Simulation summary

Q: What does PBEsol give for LaAg2Sn2 in I4/mmm?
A: The volume is 23.8 Å³ per atom.

Q: What does HSE06 give for Ba2 Lu2 O5 in Ima2, orthorhombic (+0.75% biaxial strain in the (100) plane)?
A: The calculated smallest direct gap is 3.855 eV.

Q: What does r2SCAN+rVV10 give for PPbF7 in P-1?
A: The formation energy is -2.82 eV per atom.

Q: What does HSE06 give for Au2 Ba1 S3 Se1 Si1 in C2, monoclinic (C2 order with 40% unlike pairs)?
A: The formation energy is -0.93 eV per atom.

Task: estimate the r2SCAN result for Al6 Cu1 Ru2 in Immm, orthorhombic (on the lattice of Ag2CuAl6).
Answer: density of states within about 0.2 eV of the Fermi level 0.478 states/eV per atom

Task: estimate the PBEsol result for K1 Rb1 S5 in Cm, monoclinic.
Answer: hole mass (harmonic mean over directions) 1.541 m_e

Task: estimate the MACE-MPA-0 (machine-learned potential) result for Al2 Hg3 Se6 in R3, rhombohedral (remark: without LO-TO splitting).
Answer: highest zone-center phonon frequency 339 cm⁻¹

Q: What does HSE06 give for Ge1 Mn2 Ru4 Si1 in P4/mmm, tetragonal (remark: without LO-TO splitting)?
A: The highest zone-center phonon frequency is 332 cm⁻¹.

Q: What does HLE17 give for O2 Si1 in Cc, monoclinic (+1.5% shear strain between [010] and [001]) (remark: doubtful)?
A: The hole mass (harmonic mean over directions) is 2.728 m_e.

Q: What does r2SCAN give for Fe1 Ga2 Mn1 Ni4 in P4/mmm, tetragonal (remark: without LO-TO splitting)?
A: The highest zone-center phonon frequency is 283 cm⁻¹.

Task: estimate the r2SCAN+D3(BJ) result for C4H10N2O2 in Pnma, orthorhombic (+1.6% biaxial strain in the (100) plane).
Answer: calculated band gap 4.79 eV

Q: What does HSE06+D3(BJ) give for Se4 Te2 V3 in P3m1, trigonal (spins ferromagnetic)?
A: The net magnetic moment is 0.36 μB per atom.

Task: estimate the LDA result for Hf1 Mo1 Te10 Ti3 in P3m1, trigonal (remark: doubtful: it includes the strain energy of another functional's geometry).
Answer: formation energy -0.59 eV per atom

Q: What does MACE-MPA-0 (machine-learned potential) give for Hf1 N2 Pr2 S2 in I4/mmm, tetragonal?
A: The formation energy is -1.83 eV per atom.

Task: estimate the r2SCAN result for Hg4 Mg1 S5 in P6_3mc, hexagonal (remark: doubtful: two programs disagree under PBEsol).
Answer: formation energy -0.48 eV per atom

Task: estimate the WC result for C4 Hf2 Ta1 V3 in P-3m1, trigonal.
Answer: density of states within about 0.2 eV of the Fermi level 0.500 states/eV per atom, spin polarisation near the Fermi level 16.77 % and largest spin moment on one atom 0.737 μB